Simulation summary

We ran RPBE//r²SCAN+rVV10 on the reaction Ru(acac)2(CO)2 → Ru(acac)(CO)2* + acac* (Ru(acac)2(CO)2 = bis(acetylacetonato)dicarbonylruthenium) on pristine Co(0001) (1.47 nm² cell) (remark: not checked against measurements) and found that its reaction energy (from the separated reactants to the adsorbed products, with the surface annealed) is 1.02 eV. We ran transition-state theory on r²SCAN+rVV10 on MoCl5 adsorbed on a full inhibitor layer of butanal (bound by butanal → C4H7O* + ½ H2; 5.4 per nm²), less one molecule per cell, on pristine Pt(111) (1.67 nm² cell, gas at 10 Pa) (remark: not checked against measurements; it binds more strongly between the inhibitors; rates may be too high at low temperature; the adsorbed precursor is ionized, so this holds only at about one per cell; the reference layer relaxed to a lower form; with estimated vibrations) and found that its log10 of the equilibrium fractional coverage by the intact molecule, ignoring reactions (400 °C) is -5.0. We ran ωB97M-V//r²SCAN+rVV10 on the reaction O-[C3H9Si]* + AlHMe2 → O-AlHMe* + [C3H9Si]Me (AlHMe2 = hydridodimethylaluminium) at a full inhibitor layer of (dimethylamino)trimethylsilane (bound by SiMe3(NMe2) + H* → SiC3H9* + C2H7N; 0.7 per nm²) on methylated a-SiO₂ representing SiOCH, with surface densities of 2.8 nm⁻² for Si-CH₃ and 1.4 nm⁻² for OH (1.45 nm² cell) (remark: not checked against measurements; one patch of a glass that a learned potential made; the slab may have a lower form) and found that its transition-state energy (relative to the separated reactants) is 0.45 eV, its activation barrier (from the adsorbed state) is 1.37 eV, its reaction energy (from the separated reactants to the adsorbed products) is -0.78 eV and its reaction energy (from the separated reactants to the separated products) is -0.34 eV. We ran rev-vdW-DF2//r²SCAN+rVV10 on MoO2Cl2 adsorbed on a full inhibitor layer of (dimethylamino)trimethylsilane (bound by SiMe3(NMe2) → SiC5H14N* + ½ H2; 0.9 per nm²) on bare Pnma-NiSi(010) (b < a, c) (1.13 nm² cell) (remark: not checked against measurements; includes a rearrangement of the surface; the slab has a lower form) and found that its molecular adsorption energy (negative if bound) is -2.24 eV.